DFT results

Q: What does r2SCAN+rVV10 give for a full inhibitor layer of benzoic acid (bound by PhCOOH → C7H5O2* + ½ H2) on bare Mo(110) (1.54 nm² cell, 2.0 molecules per nm²)?
A: The mean d_O-Mo at the adsorbate-surface interface is 2.20 Å, the mean d_C-Mo at the adsorbate-surface interface is 2.47 Å, the average Bader charge on each molecule's largest adsorbed fragment is -2.04 e and the dipole moment change per cell with respect to the uninhibited surface (positive end outward = positive) is 0.70 e Å.